{"formula": "TaSi2(10-12) slab with one Pd atom substituted at the Ta site 4.2 Å below its Si-terminated surface", "xc": "rev-vdW-DF2", "height of Pd relative to the top atomic plane of the clean surface [angstrom]": -4.20, "off-centre displacement of the palladium atom [angstrom]": 0.08, "shortest Pd–Si distance [angstrom]": 2.61, "AIM atomic charge q_Pd [e]": -0.54, "Δr_max (host atoms) [angstrom]": 0.19}
{"formula": "Pd in place of one Ti atom 4.0 Å below the Al-terminated Al3Ti(110) surface", "xc": "rev-vdW-DF2", "height of Pd relative to the top atomic plane of the clean surface [angstrom]": -3.99, "off-centre displacement of the palladium atom [angstrom]": 0.04, "shortest Pd–Al distance [angstrom]": 2.67, "AIM atomic charge q_Pd [e]": -1.57, "Δr_max (host atoms) [angstrom]": 0.06}